DFT results

## NbCuNi6 (Cmmm)
PBEsol+SOC results
remark: doubtful: it includes the strain energy of another functional's geometry
excess enthalpy over a mechanical mixture of I4/mmm NbNi$_{3}$ and I4/mmm CuNi$_{3}$: 40.78 meV/atom